First-principles data

Au₇Zn₂Ga₂ [No. 12]; r2SCAN; ε′(633 nm) -14; ε_2 at 633 nm 22
SrMgPtGa₂ [No. 44]; r2SCAN; V_zz(Sr) 5.58 ×10²¹ V/m²; asymmetry parameter η of the Sr EFG tensor 0.32; magnitude of the Sr quadrupole coupling constant 41.1 MHz; position of the highest-frequency peak in the strontium NQR spectrum 6.80 MHz; V_zz(Mg) -1.01 ×10²¹ V/m²; asymmetry parameter η of the Mg EFG tensor 0.43
WMn₅ [No. 216]; r2SCAN; formation energy 0.15 eV per atom
BaPd₂Sb₂ [No. 129]; r2SCAN; ρλ figure of merit along the worst transport axis 70.0 ×10⁻¹⁶ Ω m²
Ta₄NbRu₅ [No. 123]; r2SCAN; magnetic polarization J 0.019 T; electron spin polarisation at ε_F 4 %
Sr₂YbSbBr₃ [No. 123]; r2SCAN+rVV10 shifted to the HSE06 gap; ordinary index n_o at 589 nm (E ⊥ c) 2.41; n_c(589 nm) 2.80
BaYPd₂Ga₂ [No. 164]; r2SCAN; bandwidth of hyperbolic dispersion 0.13 eV; average imaginary part of the interband relative permittivity (800–2500 nm) 29
Sr₂PdGa₁₀ [No. 139]; r2SCAN; ⟨q_Bader⟩(Sr) 1.37 e; ⟨q_Bader⟩(Pd) -0.93 e; ⟨q_Bader⟩(Ga) -0.18 e